formula & space group & system & method & result \\
\hline
GdCu2In & Fm-3m & (110) surface, 4.6 Å film & N12 & electronic DOS in a window of about ±0.2 eV centered on the Fermi energy 2.616 states/eV per atom; spin polarization ratio near the Fermi energy -77.51 %; maximum local spin moment 6.527 Bohr magnetons \\
GdCoSi$_3$ (100) & I4mm, no. 107 & thickness t = 4.0 Å & HSE06 hybrid DFT & electronic DOS in a window of about ±0.2 eV centered on the Fermi energy 0.269 states/eV per atom; spin polarization ratio near the Fermi energy -23.73 %; maximum local spin moment 7.104 Bohr magnetons \\
Mn$_3$Fe & - & (0001) surface slab, film thickness ca. 12 Å, {0001} surface in the underlying hexagonal setting, Sn substitution at the outermost Fe positions & r2SCAN meta-GGA & electronic DOS in a window of about ±0.2 eV centered on the Fermi energy 1.058 states/eV per atom \\
LaYNiCu & Amm2 & (010) surface, 7.5 Å film & r2SCAN meta-GGA & electronic DOS in a window of about ±0.2 eV centered on the Fermi energy 0.652 states/eV per atom \\
NbTi$_2$C$_3$ (11$\bar{2}$0) & P$\bar{3}$m1, no. 164 & thickness t = 9.2 Å & HSEsol & electronic DOS in a window of about ±0.2 eV centered on the Fermi energy 0.259 states/eV per atom \\
MgRh$_2$ & - & (10$\bar{1}$0) surface slab, with a thickness of about 13 Å & DFT (PBEsol) & electronic DOS in a window of about ±0.2 eV centered on the Fermi energy 0.869 states/eV per atom \\
PtPd$_6$Au$_2$ (100) & C2/m, no. 12 & thickness t = 16.7 Å & r2SCAN+SOC & electronic DOS in a window of about ±0.2 eV centered on the Fermi energy 1.403 states/eV per atom \\
Sc$_3$GaO & - & (110) surface slab, ca. 13 Å thick, in the ordered crystal's own setting, outermost Sc sites occupied by Bi & DFT-LDA & electronic DOS in a window of about ±0.2 eV centered on the Fermi energy 0.458 states/eV per atom \\